Crystal & Space group & Case & Method & Result \\
\hline
Ir$_{7}$Ti & #225 & -1% biaxial strain in the (001) plane & DFT-PBEsol & lowest optical phonon at the zone centre (negative if imaginary) 103.8 cm⁻¹ \\
Ca$_{2}$LaNbO$_{6}$ & #146 & +2% biaxial strain in the (0001) plane, other dimensions held & DFT-PBEsol & lowest optical phonon at the zone centre (negative if imaginary) 127.6 cm⁻¹; mean electronic relative permittivity 4.508; long-wavelength refractive index (mean over directions) 2.123; birefringence (extraordinary less ordinary index) -0.061 \\
Zr2SSeTe2 & P3m1 & +1% uniaxial strain along [11-20] & rVV10 & lowest optical phonon at the zone centre (negative if imaginary) 23.67 cm⁻¹ \\
F$_{6}$KLaSr & #143 & - & DFT-PBEsol & lowest optical phonon at the zone centre (negative if imaginary) 15.82 cm⁻¹; mean electronic relative permittivity 2.506; long-wavelength refractive index (mean over directions) 1.583; birefringence (extraordinary less ordinary index) 0.023 \\
Br$_{2}$ClILi$_{4}$ & #82 & - & DFT-PBEsol & lowest optical phonon at the zone centre (negative if imaginary) 60.75 cm⁻¹; mean electronic relative permittivity 2.929; long-wavelength refractive index (mean over directions) 1.712; birefringence (extraordinary less ordinary index) 0.000 \\
MgRh5 & R32 & at 3 GPa & DFT-HSE06 & lowest optical phonon at the zone centre (negative if imaginary) 49.32 cm⁻¹ \\
CsI$_{3}$K$_{2}$ & #164 & - & DFT-PBEsol & lowest optical phonon at the zone centre (negative if imaginary) 37.63 cm⁻¹; mean electronic relative permittivity 2.943; long-wavelength refractive index (mean over directions) 1.716; birefringence (extraordinary less ordinary index) 0.009 \\
magnesium sulphide & #136 & -1% biaxial strain in the (110) plane & DFT-r2SCAN & lowest optical phonon at the zone centre (negative if imaginary) 56.05 cm⁻¹; mean lattice thermal conductivity at 300 K 18.72 W/(m K); lattice thermal conductivity across the c axis at 300 K 16.69 W/(m K); lattice thermal conductivity along the c axis at 300 K 22.79 W/(m K); mean lattice thermal conductivity at 300 K with a single isotope of each element 19.34 W/(m K) \\
Ba$_{4}$MgS$_{5}$ & #166 & on the lattice of Ba4MgSe5 & DFT-PBEsol & lowest optical phonon at the zone centre (negative if imaginary) -69.55 cm⁻¹; mean electronic relative permittivity 5.134; long-wavelength refractive index (mean over directions) 2.266; birefringence (extraordinary less ordinary index) -0.005 \\
gadolinium oxybromide & #129 & - & DFT-PBEsol & lowest optical phonon at the zone centre (negative if imaginary) -185.5 cm⁻¹ \\
Nb3CN2 & I4/mmm & - & PET-OMAD-S (machine-learned potential) & lowest optical phonon at the zone centre (negative if imaginary) 112.2 cm⁻¹ \\
BaScNi2Si2 & P4mm & - & DFT-HSE06 & lowest optical phonon at the zone centre (negative if imaginary) 92.62 cm⁻¹ \\
C$_{3}$W$_{2}$ & #194 & - & r²SCAN+D3(BJ) & lowest optical phonon at the zone centre (negative if imaginary) -239.6 cm⁻¹ \\
MgZnK2F6 & Fm-3m & - & DFT-PBEsol & lowest optical phonon at the zone centre (negative if imaginary) 63.72 cm⁻¹; mean electronic relative permittivity 2.240; long-wavelength refractive index (mean over directions) 1.497; birefringence (extraordinary less ordinary index) 0.000 \\
As$_{2}$CsMg$_{4}$P & #123 & +2% biaxial strain in the (100) plane & DFT (LDA) & lowest optical phonon at the zone centre (negative if imaginary) 36.78 cm⁻¹ \\
MnFe2Si & Fm-3m & - & DFT-r2SCAN & lowest optical phonon at the zone centre (negative if imaginary) 236.9 cm⁻¹ \\
HgMg$_{3}$O$_{4}$ & #25 & - & PET-OMat-S (machine-learned potential) & lowest optical phonon at the zone centre (negative if imaginary) 44.56 cm⁻¹ \\
Sc3In & P63/mmc & on the lattice of Ti3In & DFT-HSE06 & lowest optical phonon at the zone centre (negative if imaginary) -66.06 cm⁻¹ \\
MgPdO3 & R-3 & - & DFT-r2SCAN & lowest optical phonon at the zone centre (negative if imaginary) 234.9 cm⁻¹; mean lattice thermal conductivity at 300 K 21.42 W/(m K); lattice thermal conductivity across the c axis at 300 K 23.84 W/(m K); lattice thermal conductivity along the c axis at 300 K 16.57 W/(m K); mean lattice thermal conductivity at 300 K with a single isotope of each element 22.02 W/(m K) \\
AlCa$_{3}$In$_{2}$ & #65 & - & DFT-PBEsol & lowest optical phonon at the zone centre (negative if imaginary) 30.82 cm⁻¹ \\
Rb2TeO3 & P321 & +1.5% biaxial strain in the (0001) plane, other dimensions held & DFT-r2SCAN & lowest optical phonon at the zone centre (negative if imaginary) 57.64 cm⁻¹ \\
TiTa2Nb3 & P4/mmm & +1.5% uniaxial strain along [110] & CHGNet 0.3.0 (machine-learned potential) & lowest optical phonon at the zone centre (negative if imaginary) 31.27 cm⁻¹ \\
half-Heusler GePdTi & - & - & DFT (LDA) & lowest optical phonon at the zone centre (negative if imaginary) 212.8 cm⁻¹ \\
CN & #58 & - & optB88-vdW & lowest optical phonon at the zone centre (negative if imaginary) 292.0 cm⁻¹ \\